First-principles data

Zn6Se5Te in Cm, neutral vacant selenium site (site 1 of 5), simulation box of 36 atoms by DD-RSH-CAM -> theoretical largest gap near EF 2.666 eV, theoretical highest occupied to lowest unoccupied eigenvalue gap 2.666 eV
Ru2PtAl3 in P4/mmm by PET-OMat-S (machine-learned potential) -> VRH shear modulus G 93.04 GPa, polycrystalline Young's modulus (Hill) 240.2 GPa, elastic modulus C11 285.7 GPa, elastic modulus C12 161.5 GPa, elastic modulus C13 124.7 GPa, elastic modulus C33 332.2 GPa
Ru6Pt in C2/m, neutral vacant platinum site, 35-atom simulation cell, Ru-rich chemical potentials by PET-MAD-S 1.6 (machine-learned potential) -> formation enthalpy 2.65 eV
layered perovskite Sr2RuO4 in I4/mmm, P substituting for O (next to 1 Ru), 1 in 20 by PBEsol+DMFT -> largest paramagnetic-state d-shell local moment at long times 1.196 Bohr magnetons, maximum short-time (τ = 0) d-shell moment 1.879 Bohr magnetons
CuGa2Te4 in P-42m by LDA -> density of electronic states g(E) within roughly 0.4 eV on either side of the Fermi level 0.436 states/eV per atom
Y2PdGa(110) in Fm-3m, t_film = 12.4 Å by rMS-RPBEl -> density of electronic states g(E) within roughly 0.2 eV on either side of the Fermi level 0.742 states/eV per atom
RuO2(001) in C2/m, t_film = 10.8 Å by r2SCAN -> density of electronic states g(E) within roughly 0.2 eV on either side of the Fermi level 0.556 states/eV per atom
Sr2Ag4ZnAl3 in P-4m2, neutral Al vacancy (5-fold site), 40-atom cell by r2SCAN -> density of electronic states g(E) within roughly 0.4 eV on either side of the Fermi level 0.498 states/eV per atom
Na2NbF6 in P4_2/mnm by HSE06 -> density of electronic states g(E) within roughly 0.4 eV on either side of the Fermi level 0.315 states/eV per atom
Rh2In5 in C2/m, (001) surface, 14.3 Å film by BEEF-vdW -> vacuum work function 4.17 eV
FeCoTe4 in P2/m, free-standing 2D crystal, 1L by HSE12 -> largest single-site spin moment (m_max) 3.526 Bohr magnetons
BeZn3Te4 in P-43m by HSE06 -> theoretical E_gap 2.67 eV
MgAu5Cu4 in P4/mmm by r²SCAN+SOC -> density of electronic states g(E) within roughly 0.4 eV on either side of the Fermi level 0.282 states/eV per atom
Rb3Ag3SbSe8 in P1, middle pair by LDA (remark: doubtful: it includes the strain energy of another functional's geometry) -> pair interaction energy E_int (negative values indicate attraction) -0.148 eV
AsP3 in R3, neutral hydrogen interstitial, 36-atom simulation cell, As-rich chemical potentials by PET-OMat-S (machine-learned potential) -> formation enthalpy 0.47 eV
TaRhCuGa in F-43m by r²SCANh -> theoretical largest gap near EF 0.465 eV, theoretical highest occupied to lowest unoccupied eigenvalue gap 0.465 eV
La3Co2Ga3 in C2/m, (010) surface, 8.7 Å film by HSE06 -> vacuum work function 3.29 eV
titanite-type CaAlSiO4F, bismuth replacing silicon, site fraction 1/4 by PBEsol+D3(BJ) -> total magnetization of the cell 1 Bohr magnetons, largest single-site spin moment (m_max) 0.164 Bohr magnetons
MnAl in Pm-3m, gold replacing manganese, site fraction 1/16 by optB86b-vdW (remark: doubtful: the result may owe much to the strain of another method's geometry) -> total magnetization of the cell 30.46 Bohr magnetons, largest single-site spin moment (m_max) 2.486 Bohr magnetons
HfSnPtS6 in P3m1 by TASK -> theoretical largest gap near EF 1.525 eV, theoretical highest occupied to lowest unoccupied eigenvalue gap 1.525 eV
V2Te in P4/nmm, iodine replacing tellurium, site fraction 1/8 by PET-OMat-S (machine-learned potential) (remark: doubtful: it includes the strain energy of another functional's geometry) -> substitution energy 0.77 eV
CuHgF5 in P-1, aluminum replacing mercury, site fraction 1/4 by LDA (remark: doubtful: the run may have ended in a false, metastable or unconverged electronic or spin state) -> theoretical largest gap near EF 1.406 eV, theoretical highest occupied to lowest unoccupied eigenvalue gap 0.000 eV
Mg6Pt2Ag in P-3m1, (10-11) surface, 3.6 Å film by HSE06 -> vacuum work function 3.38 eV
Ti2Pt9Ge in P4/mmm, nickel replacing platinum (site 1 of 4), site fraction 1/18 by r2SCAN -> density of electronic states g(E) within roughly 0.4 eV on either side of the Fermi level 0.519 states/eV per atom
MgAg2SnSe4 in I-42m, As substituting for Se, 12.5% As by HSE06 (remark: doubtful: a missing or small moment may come from starting with too little spin, or none) -> theoretical largest gap near EF 0.258 eV, theoretical highest occupied to lowest unoccupied eigenvalue gap 0.000 eV, total magnetization of the cell 0.000 Bohr magnetons, largest single-site spin moment (m_max) 0.000 Bohr magnetons
ZrSHCl in R3m, neutral Cl vacancy, 28-atom cell, from the pure elements by HSE06+D3(BJ) (remark: doubtful: it includes the strain energy of another functional's geometry) -> formation enthalpy 4.04 eV
Mg3HgZn2Te6 in P3m1, silver replacing mercury, site fraction 1/4 by HSE06 (remark: doubtful: it includes the strain energy of another functional's geometry) -> substitution energy 0.74 eV
Pd2AgSb, film, in (110) orientation,, film thickness ~9 Å, plane indexed on the ordered lattice by HSE06 (remark: doubtful) -> density of electronic states g(E) within roughly 0.2 eV on either side of the Fermi level 0.383 states/eV per atom
Sc5Al3N8 in P4mm, neutral vacant nitrogen site (site 5 of 6), simulation box of 32 atoms by RS-DDH -> theoretical highest occupied to lowest unoccupied eigenvalue gap 0.000 eV
LaY3O6 in R3 by OFR2 -> theoretical largest gap near EF 4.275 eV, theoretical highest occupied to lowest unoccupied eigenvalue gap 4.275 eV
TaS2, nitrogen replacing sulfur in a sheet, x_N = 12.5% by r2SCAN -> density of electronic states g(E) within roughly 0.4 eV on either side of the Fermi level 0.375 states/eV per atom
Li2PbGeCl6 in R3, sodium replacing lithium (site 1 of 2), site fraction 1/6 by HSE06 (remark: doubtful: it includes the strain energy of another functional's geometry) -> substitution energy 0.01 eV